When sphalerite-type CdTe ((111) plane strained biaxially by +3%, remaining dimensions unchanged) is calculated with PET-MAD-S 1.6+D3(BJ) (machine-learned potential), the lowest ω$_{opt}$(Γ) (< 0 if imaginary) is 124.3 cm^-1.
When Janus SnSSe ((0001) biaxial strain, ε = +1.5%) is calculated with PBE+D3(BJ), the lowest ω$_{opt}$(Γ) (< 0 if imaginary) is 141.7 cm^-1.
When Pd$_{2}$CoNi (space group P3m1) is calculated with EAM (force field), the lowest ω$_{opt}$(Γ) (< 0 if imaginary) is 66.89 cm^-1.
When InTe (space group I4/mcm) (+1% biaxial strain in the (001) plane) is calculated with DFT (LDA), the lowest ω$_{opt}$(Γ) (< 0 if imaginary) is -36.78 cm^-1.
We ran MACE-MPA-0 (machine-learned potential) on Hf5TiC2N4 (space group P-3m1) and found that its lowest ω$_{opt}$(Γ) (< 0 if imaginary) is 67.69 cm^-1.
We ran DFT (LDA) on Rb$_{4}$TiSe$_{4}$ (space group P$\bar{4}$3m) and found that its lowest ω$_{opt}$(Γ) (< 0 if imaginary) is 27.71 cm^-1.
We ran PET-OMat-S (machine-learned potential) on AgVTe$_{2}$ (space group R$\bar{3}$m) (remark: not the ground state) and found that its lowest ω$_{opt}$(Γ) (< 0 if imaginary) is 48.92 cm^-1.
We ran CHGNet 0.3.0 (machine-learned potential) on hcp Pd and found that its lowest ω$_{opt}$(Γ) (< 0 if imaginary) is 69.40 cm^-1.
When Ti (space group P6/mmm) ((10$\bar{1}$0) biaxial strain, ε = +2%) is calculated with DFT (r2SCAN), the lowest ω$_{opt}$(Γ) (< 0 if imaginary) is 139.7 cm^-1.
When Ga$_{4}$P$_{3}$As (space group Amm2) (uniaxial strain ε = +1.5% along [100]) is calculated with DFT-PBEsol, the lowest ω$_{opt}$(Γ) (< 0 if imaginary) is 66.64 cm^-1.
When GaTaO$_{4}$ (space group I4$_{1}$/amd) is calculated with PET-OMAD-S (machine-learned potential), the lowest ω$_{opt}$(Γ) (< 0 if imaginary) is 113.3 cm^-1.
When Ca$_{2}$BiTaO$_{6}$ (space group P4/mmm) is calculated with r²SCAN+rVV10, the lowest ω$_{opt}$(Γ) (< 0 if imaginary) is -260.3 cm^-1.
We ran SevenNet-0 (machine-learned potential) on Hf$_{2}$Sn$_{2}$S$_{7}$Se (space group Cm) and found that its lowest ω$_{opt}$(Γ) (< 0 if imaginary) is 43.29 cm^-1.
We ran MACE-MPA-0 (machine-learned potential) on Mg7Ta (space group Fm-3m) and found that its lowest ω$_{opt}$(Γ) (< 0 if imaginary) is 87.68 cm^-1.
We ran DFT-PBEsol on cubic Cs$_{3}$AlF$_{6}$ (uniaxial strain ε = +1% along [111]) and found that its lowest ω$_{opt}$(Γ) (< 0 if imaginary) is -47.84 cm^-1, its mean high-frequency relative permittivity is 2.332, its directionally averaged long-wavelength refractive index is 1.527 and its extraordinary minus ordinary refractive index is -0.002.
When InBNP (space group P3m1) (P = 4 GPa) is calculated with PET-OMat-S (machine-learned potential), the lowest ω$_{opt}$(Γ) (< 0 if imaginary) is 123.0 cm^-1.
We ran DFT (LDA) on 1T-HfSe$_{2}$ (space group P$\bar{3}$m1) ((0001) biaxial strain, ε = +2%) and found that its lowest ω$_{opt}$(Γ) (< 0 if imaginary) is 96.18 cm^-1.
We ran DFT (r2SCAN) on MgSiN2 (space group P3m1) (on the lattice of MgGeN2) and found that its lowest ω$_{opt}$(Γ) (< 0 if imaginary) is 229.0 cm^-1.
We ran EAM (force field) on FeCoPdCu (space group Pmmm) (remark: doubtful: it relaxed to a cell whose proportions differ from the given one's by over 8%) and found that its lowest ω$_{opt}$(Γ) (< 0 if imaginary) is 139.6 cm^-1.
We ran PET-OMAD-S (machine-learned potential) on ScTaInAs (space group Pmmn) and found that its lowest ω$_{opt}$(Γ) (< 0 if imaginary) is -48.19 cm^-1.
We ran optB86b-vdW on HgZnSe$_{2}$ (space group R3m) ((0001) biaxial strain, ε = +2%) and found that its lowest ω$_{opt}$(Γ) (< 0 if imaginary) is 26.22 cm^-1.
We ran DFT-PBE on GaAl$_{5}$N$_{6}$ (space group P31m) ((11$\bar{2}$0) biaxial strain, ε = +1%) and found that its lowest ω$_{opt}$(Γ) (< 0 if imaginary) is 200.1 cm^-1, its mean high-frequency relative permittivity is 4.780 and its directionally averaged long-wavelength refractive index is 2.186.
When cubic SrTiO$_{3}$ (space group Pm$\bar{3}$m) is calculated with PET-OMat-S (machine-learned potential), the lowest ω$_{opt}$(Γ) (< 0 if imaginary) is -129.0 cm^-1.
When GaBP$_{2}$ (space group P3m1) ((0001) biaxial strain, ε = -1.6%) is calculated with PBE+D3(BJ), the lowest ω$_{opt}$(Γ) (< 0 if imaginary) is 107.7 cm^-1.